Simulation summary

rhombohedral Al6 Cu3 Sr2 Zn8 [#166] | r2SCAN | electron-phonon resistivity at 300 K 18.9 μΩ·cm
hexagonal Cr1 Cu1 S2 [#186] | r2SCAN+rVV10 | mass density 4.62 g/cm^3 | E$_{compound}$ − E$_{competing}$ phases 15 meV/atom | E$_{coh}$ 4.28 eV atom⁻¹
Ruddlesden-Popper Ba$_{2}$SnO$_{4}$ | HSE06 | calculated energy gap 4.44 eV
Cu6TaNbTe8 [F-43m], temperature: 900, bands: hse06, doping: 19 | Boltzmann transport with scattering in proportion to the density of states (r2SCAN's bands fitted to HSE06's, with spin-orbit coupling) | Seebeck coefficient at 900 K and an electron concentration of 10¹⁹ cm⁻³ (scattering rate proportional to the DOS) -478 uV/K | p-type Seebeck coefficient S (10¹⁹ cm⁻³, 900 K, DOS-proportional scattering) 349 uV/K
cubic H6 Mg2 Os1 [#225] | r2SCAN | mass density 5.55 g/cm^3 | E$_{compound}$ − E$_{competing}$ phases -122 meV/atom | E$_{coh}$ 3.24 eV atom⁻¹
tetragonal C4 W4 Y1 [#87], (1 0 1)-oriented surface | r2SCAN | surface energy γ 2.34 J/m^2
orthorhombic Br2 Cl2 Cs1 K1 Mg1 [#26], temperature: 300 | Boltzmann equation in PET-MAD, on a structure that the potential relaxed and DFT didn't | MLIP-BTE fraction of phonon thermal conductivity arising from intermode tunneling at room temperature 40.26 % | relative contribution of four-phonon processes to the scattering of heat-carrying modes at room temperature, from the Boltzmann transport equation with a machine-learned potential 11.5 % | thermal-conductivity-weighted median phonon mean free path at room temperature from the BTE with a machine-learning interatomic potential 5.7 nm | aa component of the lattice thermal conductivity tensor at room temperature (phonon Boltzmann equation, ML interatomic potential) 0.77 W/(m K) | κ$_{lat}$ along the b axis at room temperature from the phonon Boltzmann equation with a machine-learned potential 0.36 W/(m K) | lattice contribution to the c-axis thermal conductivity at room temperature from Boltzmann transport theory with a machine learning potential (MLP) 0.34 W/(m K)
rhombohedral N3 W1 Y1 [#148] | r2SCAN | calculated direct band gap 2.33 eV